ordered SnS<sub>1.5</sub>Se<sub>0.5</sub> (#8)
functional: r²SCAN+D3(BJ)
formation energy from the elements: -0.5 eV/atom

ordered Mg<sub>0.5</sub>Cd<sub>0.5</sub>S<sub>0.5</sub>Se<sub>0.5</sub> (#156), (11-20) surface plane, 16.7 Å thick
functional: WC
E<sub>vac</sub> − E<sub>VBM</sub>: 6.2 eV